## PtS (P42/mmc), -2.4% biaxial (110) strain at constant perpendicular cell length
PBEsol results
elastic strain energy: 27.17 meV atom⁻¹
mean biaxial stress (tension positive): -10.13 GPa